cubic tungsten mononitride (WN) (Pm3̄m), Ag substitutional on N; RPBE on r2SCAN geometries (remark: not checked against measurements); solution energy of Ag relative to bulk Ag and N2: 4.89 eV
tetragonal copper dialuminide (I4/mcm), point defect Ge_Cu, rich limits set by the pure elements or spontaneous vacancies, ignoring other compounds; PBEsol on r2SCAN geometries (remark: not checked against measurements); solution energy of Ge under Cu-rich conditions, relative to bulk Ge: 1.01 eV; solution energy of Ge under Al-rich conditions, relative to bulk Ge: 0.48 eV
cubic scandium trialuminide (Pm-3m), point defect O_i, most stable site, O next to 3 Al and 1 Sc, O taken from O2 gas; r2SCAN+rVV10 on rescaled r2SCAN geometries (remark: not checked against measurements); solution energy without ZPE correction: -3.15 eV; solution energy including r2SCAN zero-point energy: -3.11 eV
cubic copper (Fm-3m), point defect Cl_i, most stable site, Cl next to 6 Cu, Cl taken from Cl2 gas; PBEsol on rescaled r2SCAN geometries (remark: not checked against measurements; the small cell strains the interstitial, raising its energy); solution energy without ZPE correction: 4.08 eV; solution energy including r2SCAN zero-point energy: 4.11 eV
an extra Al atom in amorphous Y2Si2O7, charge +3, Fermi level at mid-gap, mean over cells' lowest sites; HSE06 on r2SCAN geometries (remark: not checked against measurements; a learned potential made the glass); solution energy relative to a free aluminum atom: -7.33 eV
an extra Mo atom in amorphous Ta50N32O18, relaxed from the largest voids, mean over sites; RPBE on r2SCAN geometries (remark: not checked against measurements; a learned potential made the glass; the glass settled further at some sites); heat of solution relative to bulk Mo: 1.35 eV
orthorhombic dimolybdenum carbide (Pbcn), point defect W_i; PBEsol on r2SCAN geometries (remark: not checked against measurements; it pushes an atom of Mo off its site); heat of solution of W from bulk tungsten: 6.01 eV
tetragonal TiTaN2 (titanium tantalum nitride) (I4_1/amd), point defect Ni_Ta, an ordered alloy; r2SCAN (remark: not checked against measurements); solution energy of Ni relative to bulk Ni and bulk Ta: 1.56 eV
densified form of amorphous SiO2, one H2 molecule, at one cell's lowest site, centred 2.7 Å from the nearest atom of the undisturbed glass, closest contact H to O 2.47 Å; r2SCAN on r2SCAN+rVV10 geometries (remark: not checked against measurements; the glass is a bond-switching model); solution energy (relative to the free gas, negative if bound): 0.01 eV
amorphous Si42C10O64 cell representing H-free SiOC with 9 at.% C, one NO molecule, at one cell's lowest site, centred 3.09 Å from the nearest atom of the undisturbed glass, closest contact N to O 2.87 Å; r2SCAN on r2SCAN+rVV10 geometries (remark: not checked against measurements; the glass is a bond-switching model; the search can miss sites where the gas takes an electron or reacts); solution energy (relative to the free gas, negative if bound): -0.14 eV
BSG dielectric containing four boron atoms per 15 silicon atoms (represented by Si30B8O72), one Ar atom, at one cell's lowest site, centred 3.39 Å from the nearest atom of the undisturbed glass, closest contact Ar to O 3.41 Å; rev-vdW-DF2 on r2SCAN+rVV10 geometries (remark: not checked against measurements; the glass is a bond-switching model); solution energy (relative to the free gas, negative if bound): -0.27 eV
non-crystalline SiOCN with 11 atom % H (represented by Si40O40N18C10H14), one N2 molecule, at one cell's lowest site, centred 3.18 Å from the nearest atom of the undisturbed glass, closest contact N to H 2.84 Å; rev-vdW-DF2 on r2SCAN+rVV10 geometries (remark: not checked against measurements; the glass is a bond-switching model; for the intact gas, which may also react with the glass); solution energy (relative to the free gas, negative if bound): -0.34 eV
hydrogenated amorphous silicon nitride (SiN:H) with 20% H (modelled as Si44N62H26), one NH3 molecule, at one cell's lowest site, centred 1.89 Å from the nearest atom of the undisturbed glass, closest contact H to N 1.78 Å; r2SCAN on r2SCAN+rVV10 geometries (remark: not checked against measurements; the glass is a bond-switching model; for the intact gas, which may also react with the glass); solution energy (relative to the free gas, negative if bound): -0.51 eV
amorphous sp² network of BN, one Xe atom, at one cell's lowest site, centred 3.22 Å from the nearest atom of the undisturbed glass, closest contact Xe to B 3.23 Å; PBE0-D3(BJ) on r2SCAN+rVV10 geometries (remark: not checked against measurements; the glass is a bond-switching model); solution energy (relative to the free gas, negative if bound): -0.45 eV
amorphous Zr2Al2O7, one He atom, at one cell's lowest site, centred 2.18 Å from the nearest atom of the undisturbed glass, closest contact He to O 2.32 Å; r2SCAN on r2SCAN+rVV10 geometries (remark: not checked against measurements; a learned potential made the glass); solution energy (relative to the free gas, negative if bound): 0.55 eV
interstitially incorporated Zn in amorphous TaC, relaxed from the largest voids, mean over sites; PBEsol on r2SCAN geometries (remark: not checked against measurements; a learned potential made the glass; the glass settled further at some sites); heat of solution relative to bulk Zn: -0.06 eV
cubic intermetallic IrAl (Pm-3m), Cl at a vacancy trap on the Al sublattice, Cl next to 8 Ir and 6 Al, including the vacancy's formation, Cl taken from Cl2 gas, removed Al referred to the pure element; RPBE on rescaled r2SCAN geometries (remark: not checked against measurements; the real crystal is probably full of vacancies, unlike this ideal one); solution energy without ZPE correction: 5.40 eV; solution energy including r2SCAN zero-point energy: 5.42 eV
an extra Au atom in amorphous Ta50C25N25, relaxed from the largest voids, mean over sites; PBEsol on r2SCAN geometries (remark: not checked against measurements; a learned potential made the glass); heat of solution relative to bulk Au: 1.14 eV
orthorhombic rhodium silicide (Pnma), point defect O_i, most stable site, O next to 3 Si and 1 Rh, O taken from H2O with release of H2; r2SCAN (remark: not checked against measurements); solution energy without ZPE correction: 2.73 eV; ZPE-corrected solution energy: 2.52 eV
tetragonal TiAlN2 (titanium aluminum nitride) (I4_1/amd), point defect Zn_Al, an ordered alloy; PBEsol on r2SCAN geometries (remark: not checked against measurements); solution energy of Zn relative to bulk Zn and bulk Al: 2.48 eV
cubic hafnium nitride (Fm-3m), point defect Si_N; RPBE on r2SCAN geometries (remark: not checked against measurements); solution energy of Si relative to bulk Si and N2: 4.99 eV
cubic intermetallic ScAl (Pm-3m), F at a vacancy trap on the Sc sublattice, F next to 2 Al and 3 Sc, including the vacancy's formation, F taken from F2 gas, removed Sc referred to the pure element; PBEsol on rescaled r2SCAN geometries (remark: not checked against measurements); solution energy without ZPE correction: -1.91 eV; solution energy including r2SCAN zero-point energy: -1.90 eV
hexagonal tantalum nitride (P-62m), point defect Cl_i, most stable site, Cl taken from HCl with release of H2; r2SCAN+rVV10 on rescaled r2SCAN geometries (remark: not checked against measurements; the small cell strains the interstitial, raising its energy); solution energy without ZPE correction: 7.44 eV; solution energy including r2SCAN zero-point energy: 7.47 eV
interstitially incorporated Ag in amorphous Ta50C25N25, relaxed from the largest voids, mean over sites; PBEsol on r2SCAN geometries (remark: not checked against measurements; a learned potential made the glass; the glass settled further at some sites); heat of solution relative to bulk Ag: 1.64 eV
amorphous HfAl2O5, one H2O molecule, at one cell's lowest site, centred 2.27 Å from the nearest atom of the undisturbed glass, closest contact H to O 1.44 Å; PBE0-D3(BJ) on r2SCAN+rVV10 geometries (remark: not checked against measurements; a learned potential made the glass; for the intact gas, which may also react with the glass); solution energy (relative to the free gas, negative if bound): -0.39 eV
tetragonal dititanium nitride (P4_2/mnm), point defect Ni_N, rich limits set by the pure elements or spontaneous vacancies, ignoring other compounds; r2SCAN (remark: not checked against measurements); solution energy of Ni under Ti-rich conditions, relative to bulk Ni: 1.86 eV; solution energy of Ni under N-rich conditions, relative to bulk Ni: 6.26 eV
single Ni atom inserted into an organosilicate glass network (SiCOH) with a 2:3 ratio of methyl groups to Si atoms, charge +1, Fermi level at mid-gap, mean over cells' lowest sites; r2SCAN (remark: not checked against measurements; the glass is a bond-switching model); heat of solution relative to bulk Ni: 2.62 eV; solution energy relative to a free nickel atom: -1.97 eV
interstitially incorporated Mo in amorphous Zr2Al2O7, charge +1, Fermi level at mid-gap, mean over cells' lowest sites; DD-PBE0 on r2SCAN geometries (remark: not checked against measurements; a learned potential made the glass); solution energy relative to a free molybdenum atom: -2.90 eV
cubic ruthenium aluminide (Pm-3m), point defect W_Ru; optB86b-vdW on r2SCAN geometries (remark: not checked against measurements); solution energy of W relative to bulk W and bulk Ru: 1.40 eV
H12Si108 model of a-Si:H with 10% H, one H2 molecule, at one cell's lowest site, centred 2.7 Å from the nearest atom of the undisturbed glass, closest contact H to H 2.37 Å; rev-vdW-DF2 on r2SCAN+rVV10 geometries (remark: not checked against measurements; a learned potential made the glass); solution energy (relative to the free gas, negative if bound): -0.16 eV
cubic tungsten (Im-3m), point defect P_i, most stable site, P next to 6 W, P taken from PH3 with release of H2; PBEsol on rescaled r2SCAN geometries (remark: not checked against measurements); solution energy without ZPE correction: 5.50 eV; solution energy including r2SCAN zero-point energy: 5.36 eV
cubic cobalt disilicide (Fm-3m), point defect Sn_i; PBEsol on r2SCAN geometries (remark: not checked against measurements; it pushes an atom of Si off its site); heat of solution of Sn from bulk tin: 2.99 eV